Calculated properties

K4In4AsP3 (P1) was studied in r²SCAN, where its energy of mixing from KInP and KInAs in the C2/m structure equals 1.188 meV/atom. A neutral Al-on-Ag antisite (site 1 of 2) in AgAl (P21/m) (32-atom cell, Ag-rich) was studied in SCAN+rVV10 (remark: doubtful: it includes the strain energy of another functional's geometry), where its defect formation energy equals 0.69 eV. Within HSE06+D3, a sheet of WMoSe2Te2 (Cm) (2 layers) is found to have a cleavage energy of 0.35 J/m2. Within PBEsol, Au₁₂Ge (No. 204) is found to have a density of states within about 0.4 eV of the Fermi level of 0.335 states/eV per atom. Within HSEsol, a two-dimensional (2D) nanosheet of InSbSeTe₂ (No. 166) (2-layer-thick film) is found to have a calculated smallest direct gap of 1.037 eV. Within HSE06, the (101) surface plane of Zr₄CoPt (No. 124) (8.3 Å slab) is found to have a density of states within about 0.2 eV of the Fermi level of 0.737 states/eV per atom. The (100) surface plane of Mg₂IrSi₂ (No. 127) (6.2 Å slab) was studied in r²SCAN, where its mean distance to the nearest neighbour equals 2.490 Å, its distance between the film's outermost nuclei equals 4.917 Å and its shortest distance between two atoms equals 2.354 Å. Ag replacing Pd in A15 V₃Pd (No. 223) (substituted fraction x = 1/8) was studied in r²SCAN, where its density of states within about 0.4 eV of the Fermi level equals 1.270 states/eV per atom. Sc3MnNi6Cu6 (R3) was studied in r²SCAN, where its density of states within about 0.4 eV of the Fermi level equals 0.499 states/eV per atom, its spin polarisation near the Fermi level equals -11.04 %, its largest spin moment on one atom equals 3.848 μB and its energy of mixing from Sc2Ni3Cu3 and Mn2Ni3Cu3 in the R32 structure equals -4.374 meV/atom. The (010) surface of MgAg5Ga6 (C2/m) (13.2 Å film) was studied in PET-OMAD-S (machine-learned potential), where its surface energy equals 0.82 J/m2. Lu₂ZrO₅ (No. 63) was studied in PBEsol, where its mean electron mass equals 0.48 m_e. Within PET-OMAD-S (machine-learned potential), Cl replacing Se (next to 2 Hf and 1 Te) in a sheet of HfTeSe₄ (substituted fraction x = 1/24) is found to have a substitution energy of -0.91 eV.